DFT results

## low-density non-crystalline InGaZnO4 (mass density 5.24 g/cm³), O atom (bonded to 1 Ga and 2 Zn; 3.24 Å from the defect) at an O vacancy holding one H (charge -1; as H on metal; the missing O was bonded to 1 In, 2 Ga and 1 Zn; nearest metals Zn at 1.6 Å, In at 2.0 Å, Ga at 2.3 Å, In at 3.2 Å and Ga at 3.4 Å)
DFT (r2SCAN) results
remark: such values missed their lab check; a learned potential made the glass; it may ionize in a larger cell; metals trap two of the electrons, and in HSE06 such forms are almost never as stable as charge +1
oxygen-17 quadrupolar coupling C_Q: 3.89 MHz
quadrupolar asymmetry parameter ηQ: 0.39